| formula | symmetry | method | remark | result |
|---|---|---|---|---|
| CaEu(CN2)Br2 | Cm | r²SCAN | - | hole mass (along a) 36 m_e; hole mass (along b) 38 m_e |
| C7H6BrNO | P21/c | r²SCAN+rVV10 | - | field gradient Vzz (O) 20.3 ×10²¹ V/m²; field gradient's asymmetry (O) 0.63; quadrupole coupling size (O) 12.6 MHz; highest NQR line (O) 3.53 MHz; field gradient Vzz (N) -10.5 ×10²¹ V/m²; field gradient's asymmetry (N) 0.69 |
| wolframite-type indium vanadate | - | r²SCAN | elastically unstable | elastic constant (C44) 49.7 GPa; elastic constant (C55) 89.9 GPa; elastic constant (C66) 1.0 GPa; elastic constant (C15) -1.3 GPa; elastic constant (C25) -36.0 GPa; elastic constant (C35) 5.2 GPa |
| Sc2CoGaC | P4/mmm | r²SCAN | - | elastic constant (C11) 257 GPa; elastic constant (C12) 25.7 GPa; elastic constant (C13) 62.0 GPa; elastic constant (C33) 273 GPa; elastic constant (C44) 68.5 GPa; elastic constant (C66) 52.4 GPa |